Computed values

- Ir [Fm-3m], in biaxial tension in (111), equal strains in the plane, free along its normal: DFT-r2SCAN (remark: past the first instability in r2SCAN) in-plane normal stress along [1-10] at maximum stress (tension positive) 45.2 GPa, tension-positive in-plane direct stress at right angles to [1-10] at the highest stress reached 45.2 GPa, min. Ir-Ir distance at max. stress (neighbors defined at zero strain) 2.72 Å, longest Ir–Ir bond length at peak stress (bonds as defined in the unstrained crystal) 3.07 Å
- AlNi [Pm-3m], in uniaxial strain normal to (111), lateral lattice held: DFT-r2SCAN (remark: past the first instability in r2SCAN) in-plane normal stress along [1-10] at maximum stress (tension positive) 14.9 GPa, tension-positive in-plane direct stress at right angles to [1-10] at the highest stress reached 14.9 GPa, shortest interatomic distance d(Ni–Al) at the highest stress for pairs that were neighbours before straining 2.56 Å, longest Ni-Al distance at maximum stress among pairs that are neighbours in the undeformed lattice 3.15 Å, min. Ni-Ni distance at max. stress (neighbors defined at zero strain) 3.14 Å, longest Ni–Ni bond length at peak stress (bonds as defined in the unstrained crystal) 3.14 Å